## Ba2CuOsO6 [I4/mmm]
DFT-r2SCAN results
saturation magnetisation μ_0M_s: 0.23 T
absolute value of the spin polarization at E_F: 69 %
energy of the lowest non-ferromagnetic order relative to the ferromagnetic state: 5 meV per magnetic atom